Simulation summary

## [TiO(C2H3O2)2(OH)2]²⁻(aq), distorted octahedral, singlet, ligand bound by 3 carboxyl O; ligand, in any protonation state: acetate
ωB97M-V/SMD//B3LYP-D4 with no outer waters results
IAO charge on Ti: 1.33 e
mean intrinsic atomic orbital charge per acetate ligand: -0.71 e
mean IAO partial charge on the OH ligands: -0.55 e
oxo ligand charge (IAO): -0.82 e
max q_IAO(H): 0.375 e

## S on Si's site near the interface of pseudomorphic Si0.75Ge0.25 on Si(001), 3.4 angstroms inside the silicon from interface 1
HSE06 results
remark: one site in one model; shallow levels aren't counted
equilibrium charge state with EF = E_VBM of Si0.75Ge0.25: 2 e
stable charge state at the CBM of Si0.75Ge0.25: 0.00 e

## Si2H6_ad on the molybdenum (110) facet already bearing Cp ligands at a surface density of 2.3 nm⁻², surface cell area 1.75 nm²
rev-vdW-DF2 results
remark: an adsorbed state may be short-lived; it may split as it lands
Bader charge on the adsorbate (net): -0.03 e
ΔWF on adsorption: -0.02 eV
harmonic ν_max of the adsorbate: 2164 cm⁻¹

## Nb2N (P-31m), diffusion of interstitial Cl, resting configuration: Cl substituting for N, displaced N atom pushed off its site, maximum-diffusivity direction within the (001) plane, P_Cl2 = 1 bar, dilute solution assumed, no compound formed
RPBE + harmonic transition-state theory on rescaled r2SCAN geometries and vibrations results
remark: not checked against measurements; the lowest interstitial has a host atom off its site, which may take a high barrier to reach; in the undisturbed crystal it would dissolve less, bind to vacancies more strongly and perhaps move faster; the small cell strains the saddle, raising its energy; reaching this path from the most stable site may cost more
common logarithm of the permeability coefficient in atoms per metre per second at 100 °C: -53.5
common logarithm of the permeability coefficient in atoms per metre per second at 400 °C: -22.2
common logarithm of the permeability coefficient in atoms per metre per second at 800 °C: -7.7